DFT results

r2SCAN+rVV10 predicts that the C15 YRh2(110)/tetragonal HgCdTe2(112) [zincblende (110)] interface (remark: this method failed a lab check: work of separation) has a work of separation of 1.95 J/m². r2SCAN+rVV10 gives the cubic Ir(100)/rhombohedral MgCN2(01-12) interface (remark: this method failed a lab check: work of separation) a work of separation of 1.20 J/m². r2SCAN+rVV10 predicts that the rutile RuO2(101)/tetragonal Bi2O2Se(112) interface (remark: this method failed a lab check: work of separation) has a work of separation of 0.62 J/m². r2SCAN+rVV10 predicts that the tetragonal Ba2ZrO4(110)/tetragonal CdZnTe2(100) [zincblende (110)] interface has a work of separation of 0.66 J/m², a shortest distance across of 1.91 Å and an interface dipole of -0.84 eV. r2SCAN+rVV10 gives the D0a TaNi3(010)/stannite Cu2CdGeTe4(001) interface (remark: this method failed a lab check: work of separation) a work of separation of 3.09 J/m². r2SCAN+rVV10 predicts that the tetragonal Mo5Si3(100)/cubic SrS(100) interface (remark: this method failed a lab check: work of separation) has a work of separation of 1.51 J/m². r2SCAN+rVV10 gives R3m NiS(02-21) on R-3m Bi2Se3(0001) (remark: this method failed a lab check: work of separation) a work of separation of 0.41 J/m². r2SCAN+rVV10 gives the wolframite InNbO4(010)/hexagonal AlN(11-20) interface a work of separation of 3.11 J/m², a shortest distance across of 1.79 Å and an interface dipole of 0.22 eV. r2SCAN+rVV10 predicts that Al(111) on KCl(110) (rock salt structure) (remark: this method failed a lab check: a work of adhesion's change between two substrates) has a work of separation of 0.29 J/m², a work of adhesion (at most twice the metal's surface energy) of 0.29 J/m² and a contact angle of 136 degrees. r2SCAN+rVV10 predicts that the monoclinic ZrTe3(001)/hexagonal NbN(10-11) interface has a work of separation of 2.22 J/m², a shortest distance across of 2.78 Å and a contact potential of 1.15 eV. r2SCAN+rVV10 predicts that the rock-salt InTe(111)/TiSi2(021) (Cmcm) interface has a work of separation of 1.30 J/m², a shortest distance across of 2.70 Å and a contact potential of -0.69 eV. r2SCAN+rVV10 gives the WC-type MoP(10-10)/hexagonal Ti2AlC(0001) interface a work of separation of 4.98 J/m², a shortest distance across of 2.33 Å and a contact potential of 0.57 eV.